First-principles data

VGaO3 (space group Cmcm), (010) surface, 12.1 Å film by LDA+U (remark: not the ground state) → largest local spin magnetic moment μ_spin 1.875 μ_B
Mg9In2Sn (space group P4/mmm), neutral Mg vacancy (site 2 of 4), 24-atom cell, from the pure elements by OFR2 (remark: doubtful: it includes the strain energy of another functional's geometry) → E_form 0.8 eV
hcp Ni, manganese substitutional, 1 in every 36 substituted by DFT-PBEsol → density of electronic states g(E) within roughly 0.4 eV on either side of the Fermi level 1.563 states/eV per atom, spin polarisation in the vicinity of the Fermi level -64.85 %, net magnetic moment of the simulation cell (spin only) 25.86 μ_B, largest local spin magnetic moment μ_spin 3.020 μ_B
stannite Ag2CdGeSe4, silver-site nickel, 1 in every 10 substituted by r2SCAN+rVV10 → theoretical gap between the highest occupied and lowest unoccupied levels 0.000 eV